First-principles data

Ru4Ir3 (space group P6_3/m), (0001) surface plane by r2SCAN meta-GGA -> r2SCAN molecular adsorption energy of H2O -0.64 eV
Hg3BeSe4 (space group I-42m) by HSE06 with spin-orbit coupling where it matters, averaged at 300 K, over all directions -> average hole effective mass (HSE06) 0.61 m₀